## film of half-Heusler YNiSb(100) on cubic Ge(100)
r2SCAN+rVV10 with HSE06 band edges results
valence-band offset (YNiSb minus Ge): -0.14 eV
conduction-band offset (YNiSb minus Ge): -0.41 eV

## H in an interstitial site at the interface between Y<sub>3</sub>Si<sub>5</sub>(0001) and the Si(111) substrate, 1.3×10¹⁴ per cm²
r²SCAN results
remark: an idealized interface; this method failed its lab check
impurity energy at the interface relative to the Si interior: -2.49 eV
interface segregation energy with respect to a bulk-like site in Y<sub>3</sub>Si<sub>5</sub>: -0.61 eV
transfer energy from bulk Si to bulk Y<sub>3</sub>Si<sub>5</sub>: -1.89 eV
change in electron barrier height upon doping: -0.01 eV

## copper zinc germanium sulfide (001) [I-42m] covered by Ni3Sn4(100) [C2/m]
r2SCAN+rVV10 with HSE06 band edges results
remark: this method failed a lab check: a barrier's change between two metals on one substrate
φ<sub>Bn</sub>: 0.60 eV
φ<sub>Bp</sub>: 1.06 eV

## B substituting for Si at the TiC(111)/4H-SiC(000-1) interface, 3.05×10¹⁴ per cm²
HSE06 results
remark: a lone dopant may differ; an idealized interface; the same calculation in r2SCAN failed its lab check on Si and Ge
energy cost of moving the impurity from the main interface site to an Si site deep inside the 4H polytype of SiC: 1.92 eV
ΔE(X_Si, 4th atomic layer of 4H-SiC) vs. main interface site: 0.62 eV
ΔE(X_Si, layer 2 of 4H-SiC), referenced to the main interface site: 0.00 eV

## ZrRh<sub>3</sub> on InAlP<sub>2</sub>(001)
r2SCAN with HSE06 band edges results
remark: this method failed its lab check
φ<sub>Bn</sub>: 0.99 eV
φ<sub>Bp</sub>: 1.25 eV

## Sb(0001) on Li2SiO3(100) (lithium metasilicate structure)
r2SCAN+rVV10 results
remark: this method failed a lab check: a work of adhesion's change between two substrates
interfacial cleavage energy: 0.24 J/m^2
work of adhesion (limited to the metal's work of cohesion): 0.24 J/m^2
equilibrium contact angle: 101 deg

## monolayer WS<sub>2</sub> in contact with Co(0001)
r2SCAN+rVV10 with HSE06 band edges results
remark: this method failed a lab check: a barrier's change between two contacts, against spectra
φ<sub>Bn</sub>: 0.737 eV
φ<sub>Bp</sub>: 1.33 eV

## a-SiO<sub>2</sub>/largely crystalline HfO<sub>2</sub> with a layer of (Na,Dy)O<sub>x</sub>, Na:Dy = 75:25
r²SCAN results
remark: a learned potential made the glass
threshold voltage shift: -1.340 V
extra thickness: 1.800 angstrom
formation energy per cation from the crystalline oxide: -0.958 eV

## film of cubic Ge(110) on tetragonal CuInS<sub>2</sub>(110)
r2SCAN+rVV10 with dielectric-dependent hybrid r2SCAN band edges results
remark: not checked against measurements
valence-band offset (Ge minus CuInS<sub>2</sub>): 1.00 eV
conduction-band offset (Ge minus CuInS<sub>2</sub>): 0.46 eV

## I4/mmm Ba2ZnN2(001) on Pnnm FeAs2(101)
r2SCAN+rVV10 results
work of separation (WoS): 1.33 J/m^2
shortest nearest-neighbour distance across the interface: 1.94 angstrom
interfacial dipole shift: -4.29 eV

## Mo on AlGaN<sub>2</sub>(000-1)
r2SCAN with HSE06 band edges results
remark: this method failed its lab check
φ<sub>Bn</sub>: 1.91 eV
φ<sub>Bp</sub>: 2.27 eV

## junction between LaAl<sub>0.5</sub>Sc<sub>0.5</sub>O<sub>3</sub> and NaTa<sub>0.5</sub>Nb<sub>0.5</sub>O<sub>3</sub>, (001) orientation, at the in-plane lattice constant of NaTa<sub>0.5</sub>Nb<sub>0.5</sub>O<sub>3</sub>
a dielectric-dependent hybrid with spin–orbit coupling results
remark: this method failed a lab check: barrier for electrons
conduction-band offset (NaTa<sub>0.5</sub>Nb<sub>0.5</sub>O<sub>3</sub> minus LaAl<sub>0.5</sub>Sc<sub>0.5</sub>O<sub>3</sub>): -2.675 eV